Ca$_{4}$Au$_{2}$S (P2$_{1}$/m) | r2SCAN | mean distance between the sulfur site and the 4 closest atoms: 2.676 Å